Calculated properties

With r²SCAN+rVV10, we obtain for the band of the umbrella of CH3 bonded to Ge (one mode per cell) at the reacting site after the step SiH3CH3(g) → SiH3* + CH3* (at neighbouring atoms of two dimers in one row (bare Ge and bare Ge)) on Si(001)-(2×1) surface terminated with hydrogen except at the reaction site (2.4 nm² cell) (remark: not checked against measurements; this method's intensities are noisy on Si and Ge, and weak ones by twofold or more; the product may have lower forms) an IIR per cell (E ⊥ surface) of 2.7 km/mol.
With GGA-PBEsol, we obtain for the band of the symmetric N-C stretch of CH3 bonded to N (mixed with the rock of CH3 bonded to N; 2 modes per cell) at the reacting site before the step O-Hf(C5H5)(NMe2)2* → O-HfH(C5H5)(NMe2)* + MeN=CH2 (earlier: HfCp(NMe2)3 binds at O-H and loses NMe2 as HNMe2) on SiO₂(101) (α-cristobalite, 4.9 single silanols/nm²) (1.6 nm² cell) (remark: not checked against measurements) an IIR per cell (E ⊥ surface) of 31 km/mol.